First-principles data

r²SCAN run on non-crystalline In–Ga–Zn oxide with [In]:[Ga]:[Zn] = 3:1:2, O atom (bonded to 1 In, 2 Ga and 1 Zn; 3.70 Å from the defect) at interstitial H (charge -1; as a hydroxyl; nearest metals Ga at 2.4 Å, Ga at 2.5 Å, In at 2.6 Å, In at 2.7 Å and Zn at 3.2 Å) (remark: not checked against measurements; a learned potential made the glass; it may ionize in a larger cell; metals trap two of the electrons, and in HSE06 such forms are almost never as stable as charge +1; without the cell's charged background, about 0.2 eV higher per unit of positive charge; with the core hole its sign may differ) finished: O 1s BE shift (initial state only) vs. mean O BE of the defect-free film = 0.02 eV, initial-state ΔBE(O 1s) vs. the same atom without the defect = -0.01 eV
r²SCAN run on amorphous InGaO_x (In/Ga = 1/1), O atom (bonded to 1 In and 2 Ga; 3.52 Å from the defect) at an O vacancy (charge +2; the missing O was bonded to 1 In and 2 Ga; nearest metals Ga at 2.1 Å, In at 2.3 Å, Ga at 2.4 Å, Ga at 3.0 Å and In at 3.5 Å) (remark: not checked against measurements; a learned potential made the glass; without the cell's charged background, about 0.2 eV higher per unit of positive charge; with the core hole its sign may differ) finished: O 1s BE shift (initial state only) vs. mean O BE of the defect-free film = 0.14 eV, initial-state ΔBE(O 1s) vs. the same atom without the defect = 0.15 eV
r²SCAN run on amorphous In-Ga-Zn oxide (In:Ga:Zn = 10:1:1), O atom (neighbours Zn at 1.96 Å (which has 4 O), In at 2.15 Å (5 O), In at 2.27 Å (6 O), In at 2.33 Å (6 O); 2.14 Å from the defect) at an O vacancy (charge +2; the missing O was bonded to 2 In and 2 Zn; nearest metals Zn at 2.2 Å, In at 2.3 Å, In at 2.5 Å, Zn at 2.5 Å and In at 3.4 Å) (remark: not checked against measurements; a learned potential made the glass; without the cell's charged background, about 0.2 eV higher per unit of positive charge; with the core hole its sign may differ) finished: O 1s BE shift (initial state only) vs. mean O BE of the defect-free film = 0.08 eV, initial-state ΔBE(O 1s) vs. the same atom without the defect = 0.40 eV
r²SCAN run on non-crystalline In–Ga–Zn oxide with [In]:[Ga]:[Zn] = 5:1:3, O atom (bonded to 3 In; 2.79 Å from the defect) at two interstitial H from a split H2 (charge 0; as one H on metal and a hydroxyl; the metals nearest to either H are Zn at 1.7 Å, Zn at 2.0 Å, In at 2.5 Å, In at 2.6 Å and In at 2.6 Å) (remark: not checked against measurements; a learned potential made the glass; with the core hole its sign may differ) finished: O 1s BE shift (initial state only) vs. mean O BE of the defect-free film = -0.16 eV, initial-state ΔBE(O 1s) vs. the same atom without the defect = 0.01 eV
r²SCAN run on amorphous InGaO_x (In/Ga = 2/1), O atom (bonded to 2 In and 1 Ga; 3.19 Å from the defect) at an O vacancy (charge +2; the missing O was bonded to 1 In and 2 Ga; nearest metals Ga at 2.1 Å, Ga at 2.2 Å, In at 2.3 Å, Ga at 3.2 Å and In at 3.5 Å) (remark: not checked against measurements; a learned potential made the glass; without the cell's charged background, about 0.2 eV higher per unit of positive charge; with the core hole its sign may differ) finished: O 1s BE shift (initial state only) vs. mean O BE of the defect-free film = -0.54 eV, initial-state ΔBE(O 1s) vs. the same atom without the defect = 0.18 eV
r²SCAN run on non-crystalline In–Ga–Zn oxide with [In]:[Ga]:[Zn] = 4:1:1, O atom (bonded to 3 In; 2.84 Å from the defect) at an O vacancy (charge 0; the missing O was bonded to 4 In; nearest metals In at 1.6 Å, In at 1.9 Å, In at 2.0 Å, In at 2.7 Å and In at 3.6 Å) (remark: not checked against measurements; a learned potential made the glass; with the core hole its sign may differ) finished: O 1s BE shift (initial state only) vs. mean O BE of the defect-free film = 0.06 eV, initial-state ΔBE(O 1s) vs. the same atom without the defect = 0.25 eV
r²SCAN run on non-crystalline In–Ga–Zn oxide with [In]:[Ga]:[Zn] = 3:2:1, O atom (neighbours Ga at 1.83 Å (which has 4 O), Zn at 1.92 Å (4 O), In at 2.12 Å (5 O); 2.49 Å from the defect) at an O vacancy with one H 2.4 Å away (charge -1; as H on metal; the missing O was bonded to 1 In, 1 Ga and 2 Zn; the metals nearest to the vacant site are In at 1.7 Å, In at 1.9 Å, Ga at 2.5 Å, In at 2.5 Å and In at 3.4 Å) (remark: not checked against measurements; a learned potential made the glass; it may ionize in a larger cell; metals trap two of the electrons, and in HSE06 such forms are almost never as stable as charge +1; without the cell's charged background, about 0.2 eV higher per unit of positive charge; with the core hole its sign may differ) finished: O 1s BE shift (initial state only) vs. mean O BE of the defect-free film = -0.44 eV, initial-state ΔBE(O 1s) vs. the same atom without the defect = -0.67 eV
r²SCAN run on non-crystalline In–Ga–Zn oxide with [In]:[Ga]:[Zn] = 2:1:3, O atom (bonded to 1 Ga and 2 Zn; 2.60 Å from the defect) at interstitial H (charge +1; as a hydroxyl; nearest metals In at 2.5 Å, In at 2.7 Å, In at 2.8 Å, Zn at 2.9 Å and Zn at 3.1 Å) (remark: not checked against measurements; a learned potential made the glass; without the cell's charged background, about 0.2 eV higher per unit of positive charge; with the core hole its sign may differ) finished: O 1s BE shift (initial state only) vs. mean O BE of the defect-free film = 0.46 eV, initial-state ΔBE(O 1s) vs. the same atom without the defect = 0.08 eV
r²SCAN run on amorphous GaZnO_x (Ga/Zn = 2/1), O atom (bonded to 2 Ga and 1 Zn; 2.73 Å from the defect) at interstitial H (charge +1; as a hydroxyl; nearest metals Ga at 2.4 Å, Zn at 2.5 Å, Zn at 2.6 Å, Ga at 2.8 Å and Ga at 3.1 Å) (remark: not checked against measurements; a learned potential made the glass; without the cell's charged background, about 0.2 eV higher per unit of positive charge; with the core hole its sign may differ) finished: O 1s BE shift (initial state only) vs. mean O BE of the defect-free film = -0.02 eV, initial-state ΔBE(O 1s) vs. the same atom without the defect = 0.13 eV
r²SCAN run on non-crystalline In–Ga–Zn oxide with [In]:[Ga]:[Zn] = 1:3:2, O atom (bonded to 1 In and 2 Ga; to 1 In, 2 Ga and 1 Zn without the defect; 2.57 Å from the defect) at an O vacancy (charge 0; the missing O was bonded to 2 Ga and 2 Zn; nearest metals Zn at 1.5 Å, Ga at 1.5 Å, Zn at 2.3 Å, Ga at 2.3 Å and Ga at 3.5 Å) (remark: not checked against measurements; a learned potential made the glass; with the core hole its sign may differ) finished: O 1s BE shift (initial state only) vs. mean O BE of the defect-free film = -0.32 eV, initial-state ΔBE(O 1s) vs. the same atom without the defect = 0.08 eV
r²SCAN run on amorphous InGaO_x (In/Ga = 1/5), O atom (bonded to 2 In and 2 Ga; to 3 In and 1 Ga without the defect; 2.51 Å from the defect) at interstitial H (charge -1; as a hydroxyl; nearest metals Ga at 2.4 Å, Ga at 2.7 Å, In at 2.7 Å, Ga at 2.8 Å and In at 3.2 Å) (remark: not checked against measurements; a learned potential made the glass; it may ionize in a larger cell; metals trap two of the electrons, and in HSE06 such forms are almost never as stable as charge +1; without the cell's charged background, about 0.2 eV higher per unit of positive charge; with the core hole its sign may differ) finished: O 1s BE shift (initial state only) vs. mean O BE of the defect-free film = -0.31 eV, initial-state ΔBE(O 1s) vs. the same atom without the defect = -0.42 eV
r²SCAN run on amorphous GaZnO_x (Ga/Zn = 5/1), O atom (bonded to 3 Ga; 3.92 Å from the defect) at an O vacancy (charge +2; the missing O was bonded to 3 Ga; nearest metals Ga at 1.9 Å, Ga at 2.6 Å, Ga at 2.8 Å, Ga at 3.0 Å and Ga at 3.0 Å) (remark: not checked against measurements; a learned potential made the glass; includes a lasting rearrangement of the glass; without the cell's charged background, about 0.2 eV higher per unit of positive charge; with the core hole its sign may differ) finished: O 1s BE shift (initial state only) vs. mean O BE of the defect-free film = -0.12 eV, initial-state ΔBE(O 1s) vs. the same atom without the defect = -0.14 eV
r²SCAN run on amorphous InZnO_x (In/Zn = 1/3), O atom (bonded to 3 In and 1 Zn; to 2 In and 2 Zn without the defect; 3.17 Å from the defect) at an O vacancy (charge +2; the missing O was bonded to 3 In and 1 Zn; nearest metals In at 2.0 Å, Zn at 2.3 Å, In at 2.4 Å, In at 2.7 Å and In at 3.5 Å) (remark: not checked against measurements; a learned potential made the glass; includes a lasting rearrangement of the glass; without the cell's charged background, about 0.2 eV higher per unit of positive charge; with the core hole its sign may differ) finished: O 1s BE shift (initial state only) vs. mean O BE of the defect-free film = 0.03 eV, initial-state ΔBE(O 1s) vs. the same atom without the defect = 0.07 eV
r²SCAN run on amorphous InZnO_x (In/Zn = 1/1), O atom (bonded to 2 In and 2 Zn; 2.93 Å from the defect) at interstitial H (charge -1; as a hydroxyl; nearest metals Zn at 2.5 Å, Zn at 2.7 Å, In at 2.8 Å, In at 2.8 Å and In at 3.0 Å) (remark: not checked against measurements; a learned potential made the glass; it may ionize in a larger cell; metals trap two of the electrons, and in HSE06 such forms are almost never as stable as charge +1; without the cell's charged background, about 0.2 eV higher per unit of positive charge; with the core hole its sign may differ) finished: O 1s BE shift (initial state only) vs. mean O BE of the defect-free film = -0.28 eV, initial-state ΔBE(O 1s) vs. the same atom without the defect = -0.27 eV
r²SCAN run on non-crystalline In–Ga–Zn oxide with [In]:[Ga]:[Zn] = 3:1:1, O atom (bonded to 3 In and 1 Zn; 3.08 Å from the defect) at an O vacancy (charge +2; the missing O was bonded to 3 In; nearest metals In at 2.2 Å, In at 2.5 Å, In at 3.1 Å, Ga at 3.5 Å and In at 3.5 Å) (remark: not checked against measurements; a learned potential made the glass; without the cell's charged background, about 0.2 eV higher per unit of positive charge; with the core hole its sign may differ) finished: O 1s BE shift (initial state only) vs. mean O BE of the defect-free film = 0.55 eV, initial-state ΔBE(O 1s) vs. the same atom without the defect = 0.17 eV
r²SCAN run on amorphous-phase In2O3, O atom (bonded to 3 In; 2.50 Å from the defect) at interstitial H (charge -1; as H on metal; nearest metals In at 1.8 Å, In at 2.0 Å, In at 3.1 Å, In at 3.2 Å and In at 3.2 Å) (remark: not checked against measurements; a learned potential made the glass; usually not the lowest form at this charge; without the cell's charged background, about 0.2 eV higher per unit of positive charge; with the core hole its sign may differ) finished: O 1s BE shift (initial state only) vs. mean O BE of the defect-free film = -0.25 eV, initial-state ΔBE(O 1s) vs. the same atom without the defect = -0.60 eV
r²SCAN run on non-crystalline In–Ga–Zn oxide with [In]:[Ga]:[Zn] = 1:4:1, O atom (bonded to 3 Ga; 2.97 Å from the defect) at an O vacancy (charge +2; the missing O was bonded to 3 Ga; nearest metals Ga at 2.3 Å, Ga at 2.3 Å, Ga at 2.9 Å, Zn at 3.0 Å and Ga at 3.0 Å) (remark: not checked against measurements; a learned potential made the glass; includes a lasting rearrangement of the glass; without the cell's charged background, about 0.2 eV higher per unit of positive charge; with the core hole its sign may differ) finished: O 1s BE shift (initial state only) vs. mean O BE of the defect-free film = 0.14 eV, initial-state ΔBE(O 1s) vs. the same atom without the defect = 0.01 eV
r²SCAN run on amorphous-phase InGaZnO4, O atom (bonded to 1 In, 1 Ga and 1 Zn; 2.48 Å from the defect) at interstitial H (charge -1; as H on metal; nearest metals In at 1.8 Å, In at 2.2 Å, Zn at 2.4 Å, Ga at 3.1 Å and Ga at 3.3 Å) (remark: not checked against measurements; a learned potential made the glass; usually not the lowest form at this charge; includes a lasting rearrangement of the glass; without the cell's charged background, about 0.2 eV higher per unit of positive charge; with the core hole its sign may differ) finished: O 1s BE shift (initial state only) vs. mean O BE of the defect-free film = -0.21 eV, initial-state ΔBE(O 1s) vs. the same atom without the defect = -0.07 eV
r²SCAN run on amorphous InZnO_x (In/Zn = 2/1), O atom (bonded to 3 In and 1 Zn; 3.89 Å from the defect) at an O vacancy holding one H (charge +1; as H on metal; the missing O was bonded to 4 In; nearest metals In at 1.9 Å, In at 2.1 Å, In at 2.4 Å, In at 2.6 Å and In at 3.3 Å) (remark: not checked against measurements; a learned potential made the glass; without the cell's charged background, about 0.2 eV higher per unit of positive charge; with the core hole its sign may differ) finished: O 1s BE shift (initial state only) vs. mean O BE of the defect-free film = -0.11 eV, initial-state ΔBE(O 1s) vs. the same atom without the defect = -0.05 eV
r²SCAN run on amorphous-phase Ga2O3, O atom (bonded to 3 Ga; 2.84 Å from the defect) at an O vacancy holding one H (charge +1; as H on metal; the missing O was bonded to 3 Ga; nearest metals Ga at 1.8 Å, Ga at 2.2 Å, Ga at 2.3 Å, Ga at 3.1 Å and Ga at 3.6 Å) (remark: not checked against measurements; a learned potential made the glass; without the cell's charged background, about 0.2 eV higher per unit of positive charge; with the core hole its sign may differ) finished: O 1s BE shift (initial state only) vs. mean O BE of the defect-free film = 0.83 eV, initial-state ΔBE(O 1s) vs. the same atom without the defect = 0.18 eV
r²SCAN run on amorphous In-Ga oxide (In:Ga = 3:1), O atom (bonded to 3 In and 1 Ga; 3.78 Å from the defect) at an O vacancy holding one H (charge -1; as H on metal; the missing O was bonded to 3 In and 1 Ga; nearest metals In at 1.9 Å, In at 2.0 Å, Ga at 2.1 Å, In at 2.7 Å and Ga at 3.7 Å) (remark: not checked against measurements; a learned potential made the glass; it may ionize in a larger cell; metals trap two of the electrons, and in HSE06 such forms are almost never as stable as charge +1; without the cell's charged background, about 0.2 eV higher per unit of positive charge; with the core hole its sign may differ) finished: O 1s BE shift (initial state only) vs. mean O BE of the defect-free film = -0.06 eV, initial-state ΔBE(O 1s) vs. the same atom without the defect = 0.19 eV
r²SCAN run on amorphous InZnO_x (In/Zn = 1/2), O atom (bonded to 1 In and 3 Zn; 3.53 Å from the defect) (the lower in shift of 2 such) at an O vacancy holding one H (charge +1; as H on metal; the missing O was bonded to 4 Zn; nearest metals Zn at 1.9 Å, Zn at 1.9 Å, Zn at 2.4 Å, Zn at 3.1 Å and Zn at 3.2 Å) (remark: not checked against measurements; a learned potential made the glass; without the cell's charged background, about 0.2 eV higher per unit of positive charge; with the core hole its sign may differ) finished: O 1s BE shift (initial state only) vs. mean O BE of the defect-free film = -0.25 eV, initial-state ΔBE(O 1s) vs. the same atom without the defect = 0.12 eV
r²SCAN run on amorphous GaZnO_x (Ga/Zn = 1/1), O atom (bonded to 1 Ga and 3 Zn; 3.24 Å from the defect) at an O vacancy holding one H (charge +1; as H on metal; the missing O was bonded to 2 Ga and 1 Zn; nearest metals Ga at 1.6 Å, Ga at 2.0 Å, Zn at 2.5 Å, Zn at 3.1 Å and Zn at 3.3 Å) (remark: not checked against measurements; a learned potential made the glass; without the cell's charged background, about 0.2 eV higher per unit of positive charge; with the core hole its sign may differ) finished: O 1s BE shift (initial state only) vs. mean O BE of the defect-free film = 0.58 eV, initial-state ΔBE(O 1s) vs. the same atom without the defect = 0.43 eV
r²SCAN run on amorphous In-Ga-Zn oxide (In:Ga:Zn = 1:2:1), O atom (bonded to 1 In and 2 Ga; 2.86 Å from the defect) at an O vacancy holding two H (charge 0; as two H on metals; the missing O was bonded to 2 Ga and 1 Zn; nearest metals Zn at 1.7 Å, Ga at 1.9 Å, Ga at 2.1 Å, Ga at 3.1 Å and Zn at 3.3 Å) (remark: not checked against measurements; a learned potential made the glass; with the core hole its sign may differ) finished: O 1s BE shift (initial state only) vs. mean O BE of the defect-free film = 0.26 eV, initial-state ΔBE(O 1s) vs. the same atom without the defect = 0.27 eV